## Cs2KMoBr6 in Fm-3m
r²SCAN+U+rVV10 results
atomic volume: 36.2 Å³/atom

## tetragonal Hf5 Ru4 Zn1 in P4/mmm
r2SCAN results
average Hf Bader charge: 1.51 e
average Ru Bader charge: -1.62 e
average Zn Bader charge: -1.06 e

## skutterudite IrP3 in Im-3
GW (G0W0@r²SCAN) results
calculated bandgap energy: 0.72 eV

## tetragonal La3 Mg1 in I4/mmm
r2SCAN results
free-carrier plasma energy without interband screening: 3.89 eV
lowest unscreened intraband plasma energy over electric-field directions: 3.82 eV
ħω of the lowest plasmon: 10.01 eV
LSPR quality factor −ε′/ε″ (λ = 633 nm): 0.82
solar absorptivity of the opaque material: 29 %
visible transmittance T_vis at a film thickness of 10 nm: 23 %